formula; symmetry; system; method; remark; result
Si2ON2; Cmc21; B on N's site; DFT-HSE06; the host's gap may be too narrow; "transition level above valence band (+4/+2) 0.50 eV; transition level below conduction band (+4/+2) 6.10 eV; transition level above valence band (+2/0) 0.70 eV; transition level below conduction band (+2/0) 5.90 eV; transition level above valence band (0/-1) 3.18 eV; transition level below conduction band (0/-1) 3.42 eV"
gaseous nPrCOOH; -; name: butyric acid; binary-encounter-Bethe (BEB) theory on Hartree-Fock orbitals with an ωB97M-V threshold; not checked against measurements; "electron-impact ionization rate coefficient (Maxwellian electrons, kT = 2 eV) 1.2e-16 m³/s; electron-impact ionization rate coefficient (Maxwellian electrons, kT = 3 eV) 1.3e-15 m³/s; electron-impact ionization rate coefficient (Maxwellian electrons, kT = 5 eV) 1.1e-14 m³/s; electron-impact ionization rate coefficient (Maxwellian electrons, kT = 10 eV) 6.8e-14 m³/s"
surface reaction CCOH_ads → CCO_ads + H_ads on single-crystal Ru(10-15); -; -; RPBE//rev-vdW-DF2; not checked against measurements; reaction energy (each species adsorbed separately) -0.28 eV
O3 on alpha-cristobalite SiO2(101) bearing 4.9 surface Si-CH3 groups per nm²; -; coverage 0.61 per nm², reacted: CH3O3 (with CH3 from the surface, on Si); ωB97M-V//r2SCAN+rVV10; "not checked against measurements; other products may be lower"; reactive adsorption energy from the gas (negative if exothermic) -3.21 eV
the reaction CH3CH2OH* + Cl* → CH3CH2O* + HCl* on Cu(111); -; -; RPBE//rev-vdW-DF2; a lower minimum lies just before the saddle; activation barrier from the separately adsorbed reactants 1.15 eV
pristine monoclinic ZrO2(-111); -; F atom (bonded to Zr of the surface) of reacted ClF3 (split into ClF (on O and Zr) and 2 × F (on Zr)), surface concentration Γ = 0.75 nm⁻²; r2SCAN ΔSCF on r2SCAN+rVV10 geometries; "not checked against measurements; other products may be lower"; "core-level F 1s binding-energy shift (relative to F bonded to Cl in gaseous ClF3, the mean over its unlike such atoms) -4.48 eV; initial-state part of the F 1s shift (relative to F bonded to Cl in gaseous ClF3, the mean over its unlike such atoms) -3.13 eV; final-state (screening) part of the F 1s shift (relative to F bonded to Cl in gaseous ClF3, the mean over its unlike such atoms) -1.35 eV"
N2_ad → 2 N_ad on Mo(110) with a preadsorbed O layer of 10.7 atoms nm⁻²; -; simulation cell of 1.12 nm² in the surface plane; harmonic transition-state theory on optB88-vdW//rev-vdW-DF2; "the same calculation in rev-vdW-DF2 missed its lab check on clean surfaces' barriers; the layer rearranges into a higher form than its reference, and a lower one may exist; the layer has a lower arrangement that the search missed; the barrier may be far too high, as the path may not begin at the reactant's lowest pose"; log10 of the backward rate constant in s⁻¹ (300 °C, per site at unit coverages) -18.2
an adlayer of AlF on Rh(111); -; 1.01 nm² cell; RPBE//rev-vdW-DF2; not checked against measurements; "mean adsorption energy per adsorbate (negative if bound) (1.0 per nm²) -2.78 eV; mean adsorption energy per adsorbate (negative if bound) (7.9 per nm²) -3.07 eV; mean adsorption energy per adsorbate (negative if bound) (8.9 per nm²) -3.00 eV; mean adsorption energy per adsorbate (negative if bound) (11.9 per nm²) -2.88 eV; mean adsorption energy per adsorbate (negative if bound) (13.9 per nm²) -2.57 eV; mean adsorption energy per adsorbate (negative if bound) (14.9 per nm²) -2.39 eV"
zinc-blende SiGe; F-43m; Ta on Si's site, an ordered alloy, charge +1; DFT-r2SCAN; leaves out electrons in basins with no nucleus; "Bader charge of Si (one atom 3.9 Å from the defect's centre) 0.29 e; Bader charge of Si (mean over 3 atoms 4.0 Å from the defect's centre) 0.32 e; Bader charge of Si (one atom 4.6 Å from the defect's centre) 0.30 e; Bader charge of Ge (one atom 5.4 Å from the defect's centre) -0.31 e; Bader charge of Ge (mean over 2 atoms 5.5 Å from the defect's centre) -0.32 e"
isolated Ca⁰–Sr⁰ atom pair; -; lowest electronic state obtained, classical binary collision, repulsive part of the potential only, energy in the centre-of-mass frame; scalar-relativistic MP2; not checked against measurements; "momentum-transfer cross section (at 100 eV) 4.49 Å²; momentum-transfer cross section (at 300 eV) 2.58 Å²; momentum-transfer cross section (at 1000 eV) 1.26 Å²"
the gas-phase dissociative ionization e⁻ + Ni(MeCp) → Ni⁺ + MeCp + 2 e⁻; -; -; ωB97M-V//ωB97X-D3(BJ); "not checked against measurements; unsure, as CCSD(T) disagrees"; thermochemical threshold energy at 0 K 10.29 eV
aqueous-phase [In(C6H4O2)2(H2O)2]−; -; "octahedral, singlet, ligand bound by 4 phenolic O; ligand, in any protonation state: catecholate"; B3LYP-D4/C-PCM with no outer waters; -; highest harmonic wavenumber 3821 cm-1
SiClOH* → OH* + SiCl* on Si-terminated Mo3Si(110); -; -; r2SCAN+rVV10//rev-vdW-DF2; not checked against measurements; reaction energy (each species adsorbed separately) 0.23 eV
amorphous indium zinc oxide with an atomic In:Zn ratio of 2:1; -; "O atom (bonded to 3 In; 2.88 Å from the defect) at interstitial H (charge -1; as a hydroxyl; nearest metals In at 2.5 Å, In at 2.8 Å, In at 2.8 Å, In at 3.1 Å and In at 3.4 Å)"; DFT-r2SCAN; "such values missed their lab check; a learned potential made the glass; metals trap two of the electrons, and in HSE06 such forms are almost never as stable as charge +1; includes a lasting rearrangement of the glass"; "quadrupole coupling C_Q of ¹⁷O 5.17 MHz; field-gradient asymmetry η 0.74"
cubic Y2O3; -; Ba(Y), site 8a, first coordination shell 6 × O, average site–O distance 2.28 Å; r2SCAN with HSE06 band edges; "a further charge may be stable; this method missed its lab check"; "highest stable charge 0.00 e; lowest stable charge -1 e"
P_Ni defect 1.4 Å beneath the Al-terminated (100) surface of NiAl; -; -; rev-vdW-DF2; "this method missed its lab check on pure metals; the clean slab may be magnetic; metastable, as the impurity lies over 1 eV lower away from the site"; substitution energy (P taken from gaseous PH3 minus 3/2 H2, Ni returned to ferromagnetic solid Ni) 1.43 eV